DFT results

Within HSEsol, monoclinic Fr4K2I5Br (C2/m, #12) (remark: doubtful: it includes the strain energy of another functional's geometry) is found to have a mixing enthalpy with respect to P-3m1 Fr2KI3 and P-3m1 Fr2KBr3 of 1.708 meV/atom. monoclinic Fr2KIBr2 (C2/m, #12) was studied in HSEsol (remark: doubtful: it includes the strain energy of another functional's geometry), where its mixing enthalpy with respect to P-3m1 Fr2KI3 and P-3m1 Fr2KBr3 equals 6.017 meV/atom. monoclinic Fr4K2IBr5 (Cm, #8) was studied in DFT-HSE06 (remark: doubtful: it includes the strain energy of another functional's geometry), where its mixing enthalpy with respect to P-3m1 Fr2KI3 and P-3m1 Fr2KBr3 equals 2.836 meV/atom.